formula  symmetry  case  method  result
HfTaGe  P4/nmm  -  M11-L  near-Fermi-level density of states (DOS, window half-width ≈ 0.2 eV) 0.359 states/eV per atom
Zn$_3$PrBi$_2$  P$\bar{3}$m1, No. 164  -  r2SCAN  near-Fermi-level density of states (DOS, window half-width ≈ 0.2 eV) 0.813 states/eV per atom; spin polarisation near the Fermi level 64.60 %; largest on-site spin moment 2.122 Bohr magnetons
Cu$_2$Ni$_3$Sn$_2$  Cm, No. 8  +3% shear strain between [100] and [010]  r2SCAN  near-Fermi-level density of states (DOS, window half-width ≈ 0.2 eV) 0.611 states/eV per atom; energy difference ΔE with respect to the unstrained lattice 1.008 meV/atom; shear stress 0.732 GPa
Pr2O2S  P-3m1  -  WC  near-Fermi-level density of states (DOS, window half-width ≈ 0.2 eV) 3.292 states/eV per atom; spin polarisation near the Fermi level 100 %; largest on-site spin moment 1.899 Bohr magnetons
PdIn$_2$  Fm$\bar{3}$m, No. 225  -  r2SCAN  near-Fermi-level density of states (DOS, window half-width ≈ 0.2 eV) 0.359 states/eV per atom; mean Fermi velocity ⟨v$_F$⟩ 12.27 10⁵ m/s; polycrystalline shear modulus in the Voigt-Reuss-Hill approximation 27.45 GPa; VRH-averaged elastic modulus E 74.70 GPa; elastic constant C$_{11}$ 123.3 GPa; elastic constant C$_{12}$ 72.48 GPa
RuCo5Al4  P4/mmm  at 5 GPa  r2SCAN  near-Fermi-level density of states (DOS, window half-width ≈ 0.2 eV) 0.430 states/eV per atom; spin polarisation near the Fermi level 2.78 %; largest on-site spin moment 1.392 Bohr magnetons
BeSrCaFeO$_6$  F$\bar{4}$3m, No. 216  -  SCAN  near-Fermi-level density of states (DOS, window half-width ≈ 0.2 eV) 0.300 states/eV per atom; spin polarisation near the Fermi level -99.99 %; largest on-site spin moment 2.280 Bohr magnetons
L12 VPd$_3$  -  -  LDA  near-Fermi-level density of states (DOS, window half-width ≈ 0.2 eV) 1.193 states/eV per atom; spin polarisation near the Fermi level 90.00 %; largest on-site spin moment 1.220 Bohr magnetons
Ni$_3$Cu$_5$  P4mm, No. 99  -  r2SCAN  near-Fermi-level density of states (DOS, window half-width ≈ 0.2 eV) 0.826 states/eV per atom
Zr$_4$O$_2$SbS  P$\bar{6}$m2, No. 187  -  PBEsol  near-Fermi-level density of states (DOS, window half-width ≈ 0.2 eV) 0.483 states/eV per atom; polycrystalline shear modulus in the Voigt-Reuss-Hill approximation 62.18 GPa; VRH-averaged elastic modulus E 164.8 GPa; elastic constant C$_{11}$ 208.2 GPa; elastic constant C$_{12}$ 117.0 GPa; elastic constant C$_{13}$ 128.1 GPa
Ba$_2$LaAu  Pmmn, No. 59  -  SG4  near-Fermi-level density of states (DOS, window half-width ≈ 0.2 eV) 1.473 states/eV per atom
MgFe$_3$O$_4$  Pm$\bar{3}$m, No. 221  spins parallel  WC  near-Fermi-level density of states (DOS, window half-width ≈ 0.2 eV) 0.650 states/eV per atom; spin polarisation near the Fermi level -99.38 %; largest on-site spin moment 3.417 Bohr magnetons